Simulation summary

a C dangling bond (backed by three Si) with Al in place of the C near the interface of SiO2 on the polar faces of 4H-SiC (0.9 Å into the 4H-SiC from interface 2, the C face, (000-1), of 4H-SiC against SiO2) was studied in r²SCAN (remark: one site in one model; its depth differs with its charge; the same calculation in HSE06 missed its lab check), where its transition level above valence band of 4H-SiC (0/-1) equals 2.20 eV. Within r²SCAN, interstitial carbon near the 4H-SiC(0001)/Al2O3 interface (depth 3.1 Å in the amorphous Al2O3 from interface 1 with the Si-face (0001) 4H-SiC, bonds to 1 Al and 2 O when charged +2, to 4 Al when charged -4) (remark: one site in one model; its depth differs with its charge; the same calculation in HSE06 missed its lab check) is found to have a transition level above valence band of 4H-SiC (+2/0) of 0.55 eV.